Simulation summary

Calculations on gaseous GaF3(PMe3) (name: trifluoro(trimethylphosphine)gallium) with ωB97M-V//ωB97X-D3(BJ) yield a Ga 4s character of the added electron's orbital in the dissociated anion of 44 %, a Ga 4p character of the added electron's orbital in the dissociated anion of 26 %, a F 2p character of the added electron's orbital in the dissociated anion of 23 %, an excess-electron MO character beyond the occupied free-atom AO shells in the dissociated anion of 6 % and a r_rms of the excess-electron orbital (fragmented anion) of 1.8 Å.